Calculations on CHOH adsorbed on (101̄5)-oriented Ru precovered with ethylbenzene at 1.8 × 10¹⁴ molecules/cm² (1.69 nm² cell, PhEt: ethylbenzene) with RPBE//rev-vdW-DF2 (remark: the same calculation in rev-vdW-DF2 missed its lab check on clean surfaces; the clean surface's cell may differ in width) yield a coverage-induced change in adsorption energy from the clean surface (positive if weaker) of 0.20 eV. Calculations on HCOOH(ads) on Mo(110) with an initial acetylacetonate coverage of 2.3 per nm² (1.75 nm² cell, acac: acetylacetonate) with r²SCAN+rVV10//rev-vdW-DF2 (remark: the same calculation in rev-vdW-DF2 missed its lab check on clean surfaces; the layer has a lower arrangement that the search missed; the clean surface's cell may differ in width) yield a coverage-induced change in adsorption energy from the clean surface (positive if weaker) of 0.49 eV. Calculations on MeCp-precovered Rh(211) (1.7 ligands/nm²) with adsorbed HCO (supercell area of 1.78 nm²) with RPBE//rev-vdW-DF2 (remark: the same calculation in rev-vdW-DF2 missed its lab check on clean surfaces; the layer rearranges into a lower form than its reference; the clean surface's cell may differ in width) yield a coverage-induced change in adsorption energy from the clean surface (positive if weaker) of -0.36 eV.